Calculated properties

Compound; Symmetry; Case; Functional; Remark; Result
trigonal MnPd2O6; P-31m, No. 162; -; r2SCAN+rVV10; -; atomic volume 10.9 Å³ per atom
tetragonal Hf2Ge; I4/mcm, No. 140; K-on-Hf substitution (K_{Hf}), 1-in-16 replacement; HSEsol; -; density of states within about 0.4 eV of the Fermi energy 0.469 states/eV per atom
trigonal Sr3ZnNb2O9 (strontium zinc niobate); P-3m1, No. 164; -; r2SCAN meta-GGA; -; atomic volume 13.0 Å³ per atom
monoclinic InAl4As3Sb2; C2, No. 5; Si-on-Al substitution (Si_{Al}) (next to 2 As and 2 Sb), 1-in-12 replacement; HSE06 hybrid DFT; -; "calculated largest E_g near the Fermi energy 1.581 eV; calculated energy of the lowest unoccupied state relative to the highest occupied state 0.000 eV"
trigonal LiYMo3O8; P3m1, No. 156; S-on-O substitution (S_{O}) (next to 1 Li), 1-in-24 replacement; r2SCAN meta-GGA; -; "a 5.813 Å; lattice parameter c 5.253 Å; mean dopant–nearest-neighbour distance 2.067 Å; relative variation of the volume per atom 2.678 %"
D019 MoCo3 (0001) surface; -; film 6.0 angstroms in thickness; MACE-MPA-0 (machine-learned potential); -; surface energy σ 2.53 J m⁻²
monoclinic CsSc3Cu2Te6; C2/m, No. 12; neutral vacant Te site (Va_{Te}) (next to 4 Sc), supercell of 36 atoms; r2SCAN meta-GGA; -; "avg. 1NN radial relaxation around the defect (+ outward, − inward) 0.130 Å; maximum change in position of a host atom 0.162 Å"
rhombohedral SnS2 (stannic sulfide); R-3m, No. 166; Ca-on-Sn substitution (Ca_{Sn}) (site 2 of 2), 1-in-12 replacement; rVV10; doubtful: the moment doesn't fit the electron count, so bands are partly filled on this k-mesh; "net spin magnetic moment per cell 1.38 Bohr magnetons; highest spin moment of any atom 0.188 Bohr magnetons"